Calculated properties

monoclinic La2ScInO6 [P21/c] by MACE-MPA-0+D3(BJ) (machine-learned potential) → cell volume per atom 13.7 Å3/atom